| compound | case | theory | result |
|---|---|---|---|
| transition state of the gas-phase protolysis InCp + CH3OH → In(CH3O) + CpH | along the singlet reaction coordinate | ωB97X-D3(BJ) | H-C distance (forming bond) 1.31 Å; BO_Mayer(H–C) of the forming bond 0.58 |
| transition state of the gas-phase protolysis Mo(CH2CHCH2)Cp(CO)2 + HN(CH3)2 → Mo(N(CH3)2)Cp(CO)2 + CH3CHCH2 | along the singlet reaction coordinate | ωB97X-D3(BJ) | H-C distance (forming bond) 1.27 Å; BO_Mayer(H–C) of the forming bond 0.71 |
| the transition state of the gas-phase protolysis MgCp2 + HI → MgCpI + CpH | singlet path | ωB97X-D3(BJ) | H-C distance (forming bond) 1.75 Å; BO_Mayer(H–C) of the forming bond 0.15 |
| product complex of the gas-phase protolysis Ru(C2H5)Cp(CO)2 + CH3SH → Ru(C2H5)(CH3S)(CO)2 + CpH | singlet state | ωB97X-D3(BJ) | H–C separation for the bond created by the reaction 1.10 Å; Mayer bond index of the H-C bond that the reaction creates 0.90 |